Simulation summary

Task: estimate the derived from AMSET without the carriers' screening of phonons (r2SCAN's bands fitted to HSE06's, with spin-orbit coupling), and from the phonons' Boltzmann equation (r2SCAN) result for BaTaNbSe4 (Pbcm) (temperature: 300).
Answer: ZT_max (p-type, T = 600 K, κ_ph scaled from 300 K) 0.43